{"formula": "otherwise clean Si(001)-(2×1) surface", "case": "band of the Ge-Cl stretch of Cl bonded to Ge (one mode per cell) at the reacting site before the step H* + Cl* → HCl(g) (at the two atoms of one dimer (Si-H and Ge-Cl)), slab model with a cell area of 2.4 nm²", "xc": "rev-vdW-DF2", "mean length of the stretching bonds [Å]": 2.211}